{"formula": "O2Ti-II", "sg": "#60", "case": "+1.6% uniaxial strain along [001], other dimensions held", "xc": "DFT (PBEsol)", "calculated smallest direct gap [eV]": 2.567, "experimental value": "unstrained O2Ti (anatase, I41/amd): smallest direct gap = 3.5 eV"}
{"formula": "MoTe2", "case": "two-dimensional crystal", "xc": "HSE06@PBE", "calculated smallest direct gap [eV]": 1.749}